Q: What does HSE06 give for m-HfO2 (P21/c) (no applied stress or strain) (remark: not checked against measurements)?
A: The average ion-clamped dielectric constant ε_∞ is 4.27.

Task: estimate the HSE06 result for O-deficient site (V_O) with added N close to the a-SiO2/a-InGaZnO4 interface (at a depth of 3.3 Å in amorphous InGaZnO4 from interface 1) (remark: one site in one model; includes a wider rearrangement of the stack; a lower structure may be missing; not checked against measurements).
Answer: binding energy with respect to atomic N (positive = exothermic binding), q = +2 → +2 1.47 eV and dissociation energy for release of a free N atom, E_F = E_CBM of a-InGaZnO4 3.82 eV

Task: estimate the ωB97X-D3(BJ) result for gaseous GaI2 (name: gallium diiodide).
Answer: vibrational zero-point energy 0.035 eV

Task: estimate the optB88-vdW//rev-vdW-DF2 result for the reaction SiH4* → SiH3* + H* on Ni/Si-terminated NiSi(010) (axes b < a < c) (remark: not checked against measurements; a pose with a barely broken bond is lower).
Answer: ΔE_rxn (species adsorbed separately) -0.56 eV

Task: estimate the RPA@PBEsol//r2SCAN+rVV10 result for HF/a-Si3N4 (4.3 F nm⁻², 4.3 NH nm⁻²) (not dissociated, surface concentration 0.86E14 cm-2) (remark: not checked against measurements; one small patch, and a learned potential made the glass; the surface is metastable, as it has a lower form).
Answer: energy of adsorption, negative when adsorption is favorable -0.44 eV

Task: estimate the transition-state theory on ωB97M-V//r2SCAN+rVV10 result for the reaction C2H3O2* + H2 → AcOH + H* at a full inhibitor layer of acetic acid (bound by AcOH + OH* → C2H3O2* + H2O; 4.5 per nm²) on hydroxylated m-ZrO2(-111) surface (4.5 bridging OH/nm²) (surface cell area 1.33 nm², p = 10 Pa) (remark: r2SCAN+rVV10 missed its lab check on layers' densities and losses; an unconfirmed saddle; the loss may only thin the layer; with estimated vibrations).
Answer: log10 of the net turnover frequency in s⁻¹ at 150 °C, neglecting competing reactions -20.8, log10 of the net turnover frequency in s⁻¹ at 250 °C, neglecting competing reactions -15.4, log10 of the net turnover frequency in s⁻¹ at 350 °C, neglecting competing reactions -11.7 and log10 of the net turnover frequency in s⁻¹ at 450 °C, neglecting competing reactions -9.0

Q: What does r2SCAN+rVV10 give for the reaction H(surface) + 1/2 F2(g) → F(surface) + 1/2 H2(g) on Si(111), with one H on each top Si atom, after replacing 2.6 H per nm² by F (1.15 nm² cell) (remark: this method missed its lab check on metals)?
A: The cumulative average reaction energy up to this coverage, starting from zero is -3.83 eV.

Q: What does transition-state theory on r2SCAN+rVV10 give for the reaction O-H* + Ru(tmm)(CO)3 → O-Ru(CO)3(tmm·H)* (Ru(tmm)(CO)3 = tricarbonyl(trimethylenemethane)ruthenium) at a full inhibitor layer of (dimethylamino)trimethylsilane (bound by SiMe3(NMe2) + H* → SiC3H9* + C2H7N; 3.4 per nm²), less one molecule per cell, on amorphous InGaZnO4 surface bearing 6.9 OH groups per nm² (surface cell area 1.16 nm², p = 10 Pa) (remark: not checked against measurements; from a constrained structure, not a true saddle; one patch of a glass that a learned potential made; the product can fall back, so it assumes a further step that takes 1 s; the slab has a lower form; the true top may be higher; with estimated vibrations)?
A: The log10 of the net turnover frequency in s⁻¹ at 150 °C, neglecting competing reactions is -29.0, the log10 of the net turnover frequency in s⁻¹ at 250 °C, neglecting competing reactions is -26.1 and the log10 of the net turnover frequency in s⁻¹ at 350 °C, neglecting competing reactions is -24.1.

Q: What does LAK on r2SCAN geometries give for an O atom (bonded to 3 Ga; 3.48 Å from the defect) at interstitial H (charge -1; as H on metal; nearest metals Ga at 1.6 Å, Ga at 2.5 Å, Ga at 2.6 Å, Ga at 2.8 Å and Ga at 3.7 Å) in amorphous Ga2O3 (remark: such values missed their lab check; a learned potential made the glass; usually not the lowest form at this charge; includes a lasting rearrangement of the glass)?
A: The ¹⁷O C_Q is 4.78 MHz.

Q: What does optB88-vdW//r2SCAN+rVV10 give for the reaction OH* + nPrCOOH → C4H7O2* + H2O (nPrCOOH = butanoic acid) on amorphous Al2O3 surface bearing 7.2 OH groups per nm² (surface cell area 1.11 nm²) (remark: not checked against measurements; one patch of a glass that a learned potential made; the slab has a lower form)?
A: The energy of the adsorbed products relative to the separated reactants is -1.14 eV and the ΔE_r for non-interacting reactants going to non-interacting products, with the surface annealed is -0.93 eV.

Task: estimate the r2SCAN result for the As_i defect in alpha-BeO (at the global minimum of its migration energy profile) (remark: a rival form or path lies close; not checked against measurements).
Answer: relaxation volume for q = -1, E_F at the VBM 28.6 Å³ and charge-state -1 relaxation volume, Fermi level pinned to the conduction band edge 20.7 Å³

Q: What does harmonic transition-state theory on r2SCAN+rVV10//rev-vdW-DF2 give for the elementary step SiCl3CH2CHCH2* + * → CH2CHCH2* + SiCl3* on Si-terminated NiSi2(111) (remark: the same calculation in rev-vdW-DF2 missed its lab check on barriers)?
A: The 200 °C forward rate constant, log10(k/s⁻¹) is -2.2, the 300 °C forward rate constant, log10(k/s⁻¹) is 0.6, the 400 °C forward rate constant, log10(k/s⁻¹) is 2.6, the 300 °C reverse rate constant per site at unit coverages, log10(k/s⁻¹) is -3.1 and the log10 of the reactive sticking probability at 300 °C is -7.5.

Task: estimate the RPBE//r2SCAN+rVV10 result for Ni(100) slab, initially bare, with N surface coverage of 16.7 atoms per square nanometre (0.96 nm² supercell) (remark: a rebuilt layer, which a real surface needn't reach; its electronic state is in doubt; r2SCAN+rVV10 missed its lab check on level shifts).
Answer: surface work function 4.86 eV and work-function difference, modified minus unmodified surface 0.08 eV

Task: estimate the r2SCAN result for a peroxide defect formed by hole self-trapping (charge state +2) in a-In2O3 (localized within a few Å of a VBM O site, initial d(O–In) = 2.06, 2.12, 2.35 Å, E_F = E_CBM, vs. the pristine film) (remark: a learned potential made the glass; not checked against measurements, and a related check on crystals missed; one site in one model).
Answer: E_form, charge state +2 1.40 eV

Task: estimate the r2SCAN+rVV10 result for a (11-20)-cut slab of B4 (wurtzite, P63mc) ZnO with 10 cationic layers and vacuum on both sides (HF coverage of 3 per 29 Å² on each side) (remark: not checked against measurements; sensitive to the arrangement of H).
Answer: vacuum-level difference ΔE_vac between the two sides (absolute value) 0.00 eV and change in ionization potential relative to the bare film (from the bulk VBM, averaged over both surfaces) 0.56 eV

Task: estimate the PBEsol on HSE06 geometries result for the (F_C–V_Si) defect complex in 4H-SiC [P6_3mc] (4H polytype, charge +2, spin 3/2, on the hexagonal site of Si and the quasi-cubic site of C, about Cs symmetry, nucleus: Si with 4 C at 1.84 to 1.89 Å, 1.84 Å from the atom with the most spin) (remark: a state with opposed spins is lower; not HSE06's ground state).
Answer: atomic spin population (Voronoi partitioning) 0.017 electrons